At the r²SCAN+SOC level, the neutral strontium vacancy (V(Sr)) (3-fold site) in Ag1 Pd2 Sr5 in Fmmm, #69 (32-atom cell, from the pure elements) (remark: doubtful: it includes the strain energy of another functional's geometry) shows a formation energy of 1.3 eV. According to OFR2, Ba3 O9 Ru2 Sc1 in P-3m1, #164 has a DOS near EF (about ±0.4 eV) of 0.508 states/eV per atom and a largest atomic spin magnetic moment of 1.202 μ_B. At the r²SCAN+D3(BJ) level, neutral interstitial tin (Sn(i)) in tin sesquiselenide in R-3m, #166 (35-atom cell) shows a DOS near EF (about ±0.4 eV) of 0.419 states/eV per atom. At the optPBE-vdW level, a neutral B vacancy in GaAlBN3 in Cc (36-atom cell) (remark: doubtful: the cell, or its vacuum, may be too small for this result) shows a total spin magnetic moment of the cell of 1 μ_B and a largest atomic spin magnetic moment of 0.383 μ_B. According to LAK, the neutral lithium vacancy (V(Li)) (next to 4 Li and 4 Mg) in Li2 Mg1 Si1 in F-43m, #216 (64-atom cell) (remark: doubtful) has a total spin magnetic moment of the cell of 1 μ_B. According to optB88-vdW, a potassium dopant on a strontium site (K(Sr)) in Sb2 Sr1 Zn1 in P4/nmm, #129 (1 in 8) has a DOS near EF (about ±0.4 eV) of 0.231 states/eV per atom. At the CAM-B3LYP level, the neutral gallium vacancy (V(Ga)) (site 3 of 4) in As1 Ga4 In3 Sb6 in Cm, #8 (42-atom cell) (remark: doubtful) shows a total spin magnetic moment of the cell of 0.500 μ_B and a largest atomic spin magnetic moment of 0.072 μ_B. At the r²SCAN+rVV10 level, CaIr2In7 in I4/mmm shows a DOS near EF (about ±0.4 eV) of 0.471 states/eV per atom. At the PET-OMAD-S (machine-learned potential) level, MgTiAu4 in P4/mmm shows a B0 of 135 GPa. According to DFT-PBEsol, Cd5 S1 Se4 in I-4m2, #119 has an average electron effective mass of 0.06 m_e. At the MS-B86bl level, the Ag1 P1 S1 (1 0 0) surface in Pnma, #62 (17.7 Å film) shows an E_vac − E_CBM of 4.1 eV. According to PET-OMAD-S (machine-learned potential), In3 La1 Se6 Y2 in C2/m, #12 has a Voigt–Reuss–Hill shear modulus of 18.20 GPa, an E_VRH of 47.43 GPa, a highest Γ-point phonon frequency of the simulation cell of 182.5 cm⁻¹, a mixing energy relative to YInSe2 and LaInSe2 in the R-3m structure of 4.727 meV per atom, a polycrystalline Poisson's ratio ν (Hill average) of 0.303 and a longitudinal sound velocity vl (polycrystalline) of 3.402 km/s.